formula	system	theory	result
P_Pd in Pd(111) (site depth 4.5 Å)	-	rev-vdW-DF2	height of P relative to the top atomic plane of the clean surface -4.12 Å; deviation of the phosphorus atom from the regular lattice position 0.59 Å; shortest d(P–Pd) 2.35 Å; net charge on phosphorus (Bader partitioning) 0.23 e; maximum host-atom displacement 0.20 Å
Ni/Si-terminated NiSi(111) with one Ni atom 0.3 Å below the surface replaced by P	off-site relaxation of P, indices for a cell with b < a < c	rev-vdW-DF2	height of P relative to the top atomic plane of the clean surface 0.94 Å; deviation of the phosphorus atom from the regular lattice position 1.76 Å; shortest d(P–Si) 2.30 Å; net charge on phosphorus (Bader partitioning) -1.02 e; maximum host-atom displacement 0.82 Å